First-principles data

r²SCAN+rVV10 gives the (010) surface of monoclinic In3Ga2PAs4 in Cm (t_film = 4.2 Å) an electron affinity of 3.54 eV. rev-vdW-DF2 gives a 2D sheet of monoclinic InSiS3 in C2/m (2-layer slab) an electron affinity of 4.76 eV. N12-SX predicts that the (100) surface of orthorhombic RbO4Br in Pnma (t_film = 4.7 Å) has an electron affinity of 2.67 eV. HSE06 gives the (100) surface of BaCdBiF in P4/nmm (4.6 Å film) an electron affinity of 2.78 eV. HSE06 predicts that the (010) surface of BaSr5O6 in C2/m (11.0 Å film) has an electron affinity of 1.09 eV. LDA predicts that a 2D sheet of orthorhombic ScOCl in Pmmn (3-layer slab) has an electron affinity of 4.38 eV. r²SCAN gives the (001) surface of monoclinic Ge2Si in C2 (H-passivated thin film, t = 12.1 Å) an electron affinity of 3.61 eV. r²SCAN gives substitutional Mg on the P site (Mg_P) in a sheet of AgP2VS6 (1 of 4 replaced) (remark: not the ground state; doubtful) an electron affinity of 5.83 eV. PBEsol predicts that the (11-20) surface of trigonal Rb2KAt3 in P-3m1 (t_film = 7.8 Å) has an electron affinity of 2.23 eV. HSE06 gives the (11-20) surface of 3R-ScAgO2 (t_film = 8.0 Å) an electron affinity of 1.99 eV. LAK predicts that the (010) surface of ScInN2 in Pmc21 (18.3 Å film) has an electron affinity of 3.73 eV. HSEsol+SOC predicts that a (10-11) film of ZrGe2O6 (about 12 Å thick (on the ordered crystal's own axes), with S for the outermost O) has an electron affinity of 3.47 eV. LDA gives the (100) surface of tetragonal Pb4SnTe5 in I4/mmm (t_film = 4.5 Å) an electron affinity of 3.99 eV. HSEsol predicts that the (010) surface of Rb2NaMnO4 in P21/m (8.9 Å film) has an electron affinity of 2.22 eV. PBEsol gives a (110) film of Pb3SnSe4 (about 12 Å thick ({100} on the underlying cubic axes), with Ge for the outermost Sn) an electron affinity of 3.66 eV. GAM gives a 2D sheet of triclinic H3CdSI3 in P1 (1-layer) (remark: doubtful) an electron affinity of 2.91 eV. r²SCAN gives the (11-20) surface of trigonal BeZn2SeTe2 in P3m1 (t_film = 8.2 Å) an electron affinity of 3.21 eV. r²SCAN gives the (010) surface of monoclinic SrYCuS3 in P2_1/m (t_film = 5.8 Å) an electron affinity of 3.21 eV. LDA+SOC gives the (11-20) surface of rhombohedral BeHgS2 in R3m (t_film = 5.6 Å) an electron affinity of 4.55 eV. HISS gives the (100) surface of tetragonal Mg2AgGaSe4 in I-42m (t_film = 8.9 Å) an electron affinity of 4.45 eV. PBEsol gives the (11-20) surface of hexagonal CaCuSb in P6_3/mmc (t_film = 8.8 Å) an electron affinity of 3.23 eV. GAM gives the (110) surface of orthorhombic AuSnInSe3 in Cmcm (t_film = 11.5 Å) an electron affinity of 4.61 eV. optB88-vdW predicts that the (010) surface of InGa3N3As in Cm (3.5 Å film) has an electron affinity of 3.66 eV. HSE06 predicts that the (10-10) surface of Ca2SnTe3 in P-3m1 (11.6 Å film) has an electron affinity of 2.69 eV.